DFT results

Task: estimate the SevenNet-0 (machine-learned potential) result for LaRhCoAs2 [P4/nmm].
Answer: isotropic shear modulus μ (Hill approximation) 33.10 GPa, E$_{Hill}$ 91.46 GPa, elastic stiffness constant C$_{11}$ 167.1 GPa, elastic stiffness constant C$_{12}$ 99.61 GPa, elastic stiffness constant C$_{13}$ 110.7 GPa and elastic stiffness constant C$_{33}$ 187.1 GPa

Q: What does rVV10 give for Ta$_2$Cr$_2$O$_{11}$ (tantalum chromium oxide) [R-3m]?
A: The isotropic shear modulus μ (Hill approximation) is 36.17 GPa, the E$_{Hill}$ is 85.82 GPa, the elastic stiffness constant C$_{11}$ is 176.3 GPa, the elastic stiffness constant C$_{12}$ is 60.01 GPa and the elastic stiffness constant C$_{13}$ is 25.30 GPa.

Task: estimate the r²SCAN result for wolframite InTaO$_4$ [P2/c].
Answer: isotropic shear modulus μ (Hill approximation) 76.27 GPa, E$_{Hill}$ 201.8 GPa, Poisson's ratio ν$_H$ in the Hill approximation 0.323, longitudinal sound velocity v$_l$ (polycrystalline) 5.969 km/s, aggregate shear-wave velocity V$_S$ 3.052 km/s and Debye temperature from elastic wave velocities 442.6 K

Task: estimate the PET-OMAD-S (machine-learned potential) result for intermetallic Sr$_3$Rh$_4$Zn$_2$ [C2/m].
Answer: isotropic shear modulus μ (Hill approximation) 30.56 GPa, E$_{Hill}$ 80.78 GPa, Poisson's ratio ν$_H$ in the Hill approximation 0.322, longitudinal sound velocity v$_l$ (polycrystalline) 4.101 km/s, aggregate shear-wave velocity V$_S$ 2.102 km/s and Debye temperature from elastic wave velocities 252.2 K